DFT results

1. TiSnSi2O8 in P3, P3 order with 50% unlike pairs: DFT-r2SCAN (remark: doubtful: it includes the strain energy of another functional's geometry) total energy with respect to the P3 configuration with 25% unlike-atom pairs -8.416 meV/atom